With DFT-r2SCAN, we obtain for MgZn5S6 (C222, no. 21) (-1% strain applied along the [001] axis) a volume per atom of 20 Å³ per atom.
With rVV10, we obtain for MnH2 (I4/mmm, no. 139) (remark: not the ground state) a DOS within ~0.4 eV of E_F of 0.654 states/eV per atom, a max. atomic spin moment m_s of 2.121 Bohr magnetons, a magnetocrystalline anisotropy energy (positive for an easy axis) of -0.203 meV atom⁻¹, a K_u of -5.290 MJ/m³ and an orbital magnetic moment μ_L of the most magnetic species of 0.020 Bohr magnetons.
With MACE-MPA-0 (machine-learned potential), we obtain for HfNbAg (I4mm, no. 107) a G_VRH of 24.83 GPa, a Hill Young's modulus E_H of 69.74 GPa, a single-crystal elastic constant C11 of 184.2 GPa, a single-crystal elastic constant C12 of 77.22 GPa, a single-crystal elastic constant C13 of 100.9 GPa and a single-crystal elastic constant C33 of 164.7 GPa.
With DFT-r2SCAN, we obtain for HgZn2Te3 (Cm) (Imm2 order) a volume per atom of 31 Å³ per atom.
With DFT (LDA), we obtain for W2MoSe3STe2 (P1, no. 1) (P1 ordering, 46% unlike pairs) (remark: doubtful: it includes the strain energy of another functional's geometry) a heat of formation of -0.5 eV atom⁻¹.
With DFT (LDA), we obtain for Hg2ZnS3 (P-3m1) a DOS within ~0.2 eV of E_F of 0.384 states/eV per atom.
Calculations on MoPt2 (Immm, no. 71) (+2% equibiaxial strain in (010), other strain components zero) with SevenNet-l3i5 (machine-learned potential) yield a strain energy of 20.54 meV atom⁻¹ and an average in-plane stress (tensile positive) of 10.08 GPa.
With DFT-HSE06, we obtain for AuAgGa2 (Cmcm, no. 63) a volume per atom of 18 Å³ per atom.
With SevenNet-0 (machine-learned potential), we obtain for Nb2Co8NiGa (P3m1, no. 156) (remark: without LO-TO splitting) a top zone-centre optical mode of 359 cm⁻¹.
Calculations on ordered Cd0.75Hg0.25Te (Pm-3m, no. 221) with DFT-r2SCAN yield a heat of formation of -0.3 eV atom⁻¹.
Calculations on V3W5 (Im-3m, no. 229) (-2.4% strain applied along the [111] axis) with DFT-PBEsol (remark: doubtful) yield a strain energy of 8.815 meV atom⁻¹.
Calculations on Ti2Rh2ZnGa (C2/m, no. 12) with DFT-PBEsol yield a DOS within ~0.2 eV of E_F of 0.602 states/eV per atom.
Calculations on a sheet of GeSb2Te4 (uniaxial Δa/a_0 = -2%, with a the shortest lattice vector) with DFT (LDA) (remark: doubtful) yield an E_vac − E_VBM of 5.1 eV.
With DFT-PBEsol, we obtain for UNiSn2 (P4/nmm, no. 129) (remark: not the ground state) an aggregate shear-wave velocity V_S of 2.007 km s⁻¹ and a θ_D from the mean sound velocity of 243.9 K.
Calculations on Sr2CoPd3Ga4 (P-4m2, no. 115) with DFT-r2SCAN yield a crystal density of 7.041 g/cm3, an average nearest-neighbor distance ⟨d_NN⟩ of 2.675 Å, a unit-cell edge length a of 4.456 Å, a c of 9.888 Å and a Co-site bond length averaged over the 4 nearest neighbours of 2.487 Å.
With PET-MAD-S 1.6 (machine-learned potential), we obtain for ordered Mo3As0.75P0.25 (Fm-3, no. 202) a v_L (polycrystal) of 6.012 km s⁻¹, an aggregate shear-wave velocity V_S of 3.180 km s⁻¹ and a θ_D from the mean sound velocity of 431.0 K.
With B1WC, we obtain for GeBi2Te4 (R-3m, no. 166) (-3.6% strain applied along the [11-20] axis) a computed direct band gap of 1.147 eV. When unstrained GeBi2Te4 (R-3m) is measured, the band gap is 0.2 eV (0 K).
Calculations on La12Sn3Al (P4/mmm, no. 123) with PET-OMat-S (machine-learned potential) (remark: without LO-TO splitting) yield a top zone-centre optical mode of 165 cm⁻¹.
Calculations on Ni2Cu7 (P-31m, no. 162) with EAM (force field) yield a B_0 of 134 GPa.
Calculations on IrMn7 (Fm-3m, no. 225) (+1% strain applied along the [001] axis) with DFT-r2SCAN (remark: doubtful) yield a volume per atom of 15 Å³ per atom.
Calculations on GaTaO4 (Imm2, no. 44) with DFT-HSE06 yield a crystal density of 7.991 g/cm3, an average nearest-neighbor distance ⟨d_NN⟩ of 1.935 Å, a unit-cell edge length a of 6.557 Å, a unit-cell edge length b of 6.581 Å and a c of 12.12 Å.
With DFT-PBEsol, we obtain for Y2ZrO2 (I4/mmm, no. 139) (lattice fixed to that of La2ZrO2) an average nearest-neighbor distance ⟨d_NN⟩ of 2.573 Å and an Y-site bond length averaged over the 4 nearest neighbours of 2.236 Å.
With DFT-PBEsol, we obtain for KCd2Hg2P3 (R-3m) a volume per atom of 24 Å³ per atom.
Calculations on ReMo3S7Se (P3m1, no. 156) with rVV10 yield a DOS within ~0.4 eV of E_F of 0.406 states/eV per atom, a spin polarisation in the vicinity of the Fermi level of 11.38 %, a G_VRH of 29.13 GPa, a Hill Young's modulus E_H of 73.38 GPa, a single-crystal elastic constant C11 of 149.6 GPa and a single-crystal elastic constant C12 of 50.78 GPa.
With DFT-HSE06, we obtain for PdSiSe3 (C2/m, no. 12) (+2% strain applied along the [100] axis) a computed band gap E_g of 1.9 eV.
Calculations on TiCo4Al3 (I4/mmm, no. 139) with PBEsol+SOC yield a DOS within ~0.2 eV of E_F of 0.645 states/eV per atom, a max. atomic spin moment m_s of 0.276 Bohr magnetons and a highest atom-resolved orbital moment m_L in absolute value of 0.006 Bohr magnetons.
Calculations on AmOCl (P4/nmm, no. 129) (+0.75% strain applied along the [110] axis) with DFT-PBEsol yield a unit-cell edge length a of 3.961 Å, a c of 6.649 Å, a crystal density of 9.378 g/cm3, an average nearest-neighbor distance ⟨d_NN⟩ of 2.539 Å, a shortest bond length from O to its first coordination sphere of 2.298 Å and a longest O bond length in the first coordination shell of 2.298 Å. Experiment gives unstrained AmOCl (P4/nmm) a = 4 Å. Experiment gives unstrained AmOCl (tetragonal, P4/nmm) a density of 8.96 g/cm³ (298 K).
Calculations on Ag2Cu2TiS4 (I-42m, no. 121) with PET-OMat-S (machine-learned potential) yield a lowest ω_opt(Γ) (< 0 if imaginary) of 51.84 cm⁻¹.
With DFT-PBEsol, we obtain for Al4CO4 (Cmc21) (+4.5% shear strain between [010] and [100]) (remark: doubtful) a direction-averaged hole mass m_h (harmonic mean) of 4.766 mₑ.
With PET-OMat-S (machine-learned potential), we obtain for HfNbCoSi2 (C2/m, no. 12) (+3% equibiaxial strain in (010), other strain components zero) a strain energy of 32.24 meV atom⁻¹ and an average in-plane stress (tensile positive) of 10.75 GPa.
Calculations on ZrFe2Sb (P63/mmc) with HSE12 (remark: not the ground state) yield a magnetic moment per atom of 1.2 Bohr magnetons per atom.
With HISS, we obtain for C3H5N9 (P-1) (-1% biaxial strain in the (001) plane) a computed band gap E_g of 5.2 eV.